Computed values

r²SCAN+D4 run on Al₃InB₂As₆ (P3m1, no. 156) finished: E_form = -0.16 eV/atom
PET-OMat-S+D3(BJ) (machine-learned potential) run on 3R-InSe, 6 GPa finished: κl,avg (300 K) = 6.970 W/m-K, lattice thermal conductivity perpendicular to the c axis at 300 K = 7.567 W/m-K, phonon thermal conductivity along the c-axis at 300 K = 5.775 W/m-K, directionally averaged lattice thermal conductivity at 300 K without isotope scattering = 7.082 W/m-K; vs observed: InSe (γ, R3m) at ambient pressure: thermal conductivity = 0.76 W/(m K) (along c), thermal conductivity = 8.5 W/(m K) (in the basal plane)
BEEF-vdW run on NaCl-type GaN, uniaxial strain ∥ [001]: +2% finished: theoretical electronic band gap = 0.23 eV; vs observed: unstrained GaN (2H, P63mc): band gap = 3.4 eV
PBEsol run on SrBa₂SeO₆ (Fm3̄m, no. 225) (remark: without LO-TO splitting) finished: highest phonon wavenumber at q = 0 (without LO–TO splitting) = 721 cm^-1
LDA run on Cu2Ag (Fd-3m) finished: volume per atom = 12.9 Å^3/atom
PET-OMAD-S (machine-learned potential) run on Ti₂C (P3̄m1, no. 164) finished: volume per atom = 13.0 Å^3/atom
r2SCAN run on Cd₃BeS₂Te₂ (Cm, no. 8) (remark: doubtful) finished: direction-averaged hole mass mh (harmonic mean) = 0.320 m_e
r2SCAN run on Zn₂SnMgTe₄ (C2/m, no. 12), in the unit cell of CdSnZn₂Te₄ finished: frequency of the lowest Γ-point optical mode (negative values denote imaginary frequencies) = 19.77 cm^-1
PBEsol run on SnCd₄S₄Te (R3m, no. 160) finished: frequency of the lowest Γ-point optical mode (negative values denote imaginary frequencies) = 42.86 cm^-1
PET-OMat-S (machine-learned potential) run on CuAg₂GeS₄ (I4̄, no. 82) finished: frequency of the lowest Γ-point optical mode (negative values denote imaginary frequencies) = 43.06 cm^-1
MACE-MPA-0 (machine-learned potential) run on TiW2Nb3C3 (R3) finished: incompressibility = 236 GPa
PBEsol run on Ta₂MgO₆ (P4₂/mnm, no. 136), uniaxial strain ∥ [110]: -1.6% finished: strain energy = 3.340 meV per atom, uniaxial stress (tension positive) = -5.933 GPa
GW (G0W0 from r²SCAN) run on CdSiN₂ (I4̄2d, no. 122) finished: theoretical min. direct gap = 3.755 eV
HSE06 run on PdMgSrGe₂ (F222, no. 22) finished: density of states within about 0.4 eV of the Fermi energy = 0.310 states/eV per atom
WC run on B2NP (P-4m2), +2% biaxial strain in the (001) plane finished: strain energy = 10.32 meV per atom, average in-plane stress (tensile positive) = 9.284 GPa
PET-MAD-S 1.6 (machine-learned potential) run on TlScLi₂S₂Se₂ (P1, no. 1) (remark: without LO-TO splitting) finished: highest phonon wavenumber at q = 0 (without LO–TO splitting) = 364 cm^-1